DFT results

Compound	Space group	Functional	Excess enthalpy over a mechanical mixture of I41md Al2Se2Te and I41md Al2S2Te [meV atom⁻¹]
monoclinic Al2SeSTe	Cc, no. 9	HSE	0.722